When SrGeAs₂O₈ (C2/m) is calculated with r2SCAN+D3(BJ) (remark: without LO-TO splitting), the highest-frequency Γ mode without LO–TO splitting is 943 cm-1.